Calculated properties

compound  case  theory  shortest Mo-Cu distance [Å]  Bader charge of the Mo solute [e]  expansion normal to the boundary, relative to the clean one [Å]
Mo at the Σ11 (113)[1-10] symmetric tilt grain boundary in fcc Cu  substituting for Cu, 4.72 solute atoms per nm²  r2SCAN  2.54  0.58  0.14